DFT results

formula & space group & functional & remark & result \\
\hline
CdInPSe & R3m & PBE0 & - & calculated smallest direct gap 1.804 eV \\
Mg$_{2}$Zn$_{3}$O$_{5}$ & R3m & OFR2 & - & hole mass (harmonic mean over directions) 0.819 m_e \\
NaLiAu$_{2}$F$_{8}$ & C2/m & r²SCAN & doubtful & hole mass (harmonic mean over directions) 3.505 m_e \\
CaZnGe & F$\bar{4}$3m & GGA-PBEsol & - & bulk modulus 55 GPa \\
BaBO$_{3}$ & P1 & r2SCAN0 & - & calculated band gap 6.44 eV \\
MgSe2 & C2/m & r²SCAN & doubtful: it relaxed to a cell whose proportions differ from the given one's by over 8% & calculated band gap 0.23 eV \\
Na$_{2}$LiAg$_{2}$AuC$_{6}$ & C2 & vdW-DF2 & doubtful & mean electron mass 0.41 electron masses \\
Mg$_{3}$Ir$_{2}$RhGa$_{3}$ & P$\bar{6}$2m & GGA-PBEsol & - & bulk modulus 134 GPa \\